Al2 Mo3 W3 (R32), (10-10) surface plane, 4.0 Å film by DFT-LDA → E_vac − EF 4.14 eV
Au1 Fe1 Zn1 (P4/nmm), (100) surface plane, 11.8 Å film by r2SCAN meta-GGA → E_vac − EF 4.28 eV
HfZrSi2 (P4/mmm), (110) surface, 10.6 Å film by DFT (PBEsol) (remark: doubtful) → E_vac − EF 4.48 eV
Au3 Ni1 Pd2 Sn6 (C2/m), (110) surface plane, 4.0 Å film by r2SCAN meta-GGA → E_vac − EF 4.36 eV
BaCd2 (Imma), (110) surface, 8.8 Å film by r2SCAN+rVV10+SOC → E_vac − EF 2.86 eV
RhCoNiAl3 (P4mm), (110) surface, 6.2 Å film by r2SCAN meta-GGA (remark: doubtful) → E_vac − EF 4.85 eV
Mo1 Re1 S3 Se1 (P2/m), two-dimensional (2D) nanosheet, 3 layers by r2SCAN meta-GGA (remark: doubtful) → E_vac − EF 4.69 eV
Ag1 Pd1 Sc1 (Cmcm), (001) surface plane, 10.7 Å film by HSE06 hybrid DFT → E_vac − EF 3.87 eV
C1 Hf2 N2 Zr1 (Immm), (001) surface plane, 9.7 Å film by DFT (PBEsol) → E_vac − EF 3.01 eV
WVO4 (Pmn21), (010) surface, 9.4 Å film by DFT (PBEsol) → E_vac − EF 5.84 eV
Co2AgSn4 (R-3m), (10-11) surface, 7.1 Å film by DFT-LDA → E_vac − EF 4.42 eV
Mg1 Ru6 V5 (Immm), (001) surface plane, 18.9 Å film by DFT (PBEsol) → E_vac − EF 4.90 eV